Computed values

formula, system, method, remark, electron affinity χ [eV]
BiSbS3, ultrathin sheet, PBE0@PBE, doubtful, 4.88
ordered MoS0.5Se1.5, "ultrathin sheet, strained -1.5% along both in-plane axes", DFT (PBE), doubtful, 4.00